Calculated properties

formula	system	theory	remark	calculated bandgap energy (counting any defect levels) [eV]
polar orthorhombic (Pca21) HfO2 with Y on 6.25% of the cation sites and compensating vacancies on 1.56% of the O sites	(111) film at -2% biaxial strain, one quasi-random Hf30Y2O63 cell	LDA	not checked against measurements	3.31